Calculated properties

At the PBEsol (partly with r2SCAN force constants) + T-matrix and Boltzmann transport level, yttrium at the carbon position (YC) in 4H-SiC (space group P63mc) (4H polytype, quasi-cubic (k) C site, charge +3, Y relaxed off the site, like an interstitial beside a vacancy, no free-carrier scattering, 1e20 defects/cm³) (remark: the same calculation in r2SCAN missed its lab check on dopants that give free carriers; from a small supercell, whose images affect the defect strongly; sensitive to a small gap between the defect's levels) shows a mean phonon-defect scattering rate from the mass change alone (2 THz) of 0.76 ns⁻¹, a mean phonon-defect scattering rate from the mass change alone (3 THz) of 5.4 ns⁻¹, a mean phonon-defect scattering rate from the mass change alone (4 THz) of 32 ns⁻¹, a mean phonon-defect scattering rate from the mass change alone (6 THz) of 310 ns⁻¹, a mean phonon-defect scattering rate from the mass change alone (8 THz) of 79 ns⁻¹ and a mean phonon-defect scattering rate from the mass change alone (12 THz) of 71 ns⁻¹.